Calculated properties

Q: What does transition-state theory on ωB97M-V//r²SCAN+rVV10 give for the reaction O-H* + Hf(NEtMe)4 → O-Hf(NEtMe)3* + HNEtMe (Hf(NEtMe)4 = tetrakis(ethylmethylamido)hafnium) on model SiOCH: methylated a-SiO₂, 2.8 Si-CH₃ nm⁻², 1.4 OH nm⁻² (1.45 nm² cell, gas at 10 Pa) (remark: not checked against measurements; an upper limit; one patch of a glass that a learned potential made; the slab may have a lower form)?
A: The Arrhenius-form activation energy for release of the gaseous product from the surface at 250 °C is 1.01 eV and the log10 of the desorption rate constant of the gaseous product in s⁻¹ at 250 °C is 7.8.

Q: What does r²SCAN ΔSCF give for a Zn atom (neighbours O at 1.95, 2.00 and 2.21 Å; H at 1.58 Å; nearest metal Ga at 3.11 Å; 1.58 Å from the defect) at interstitial H (charge -1; as H on metal; nearest metals Zn at 1.6 Å, Ga at 2.2 Å, Ga at 2.4 Å, Ga at 2.9 Å and Ga at 3.0 Å) in amorphous gallium-zinc oxide (1:1 Ga:Zn) (remark: not checked against measurements; a learned potential made the glass; usually not the lowest form at this charge; without the cell's charged background, about 0.2 eV higher per unit of positive charge)?
A: The Zn 2p binding energy relative to the average for zinc in the defect-free film is 0.14 eV.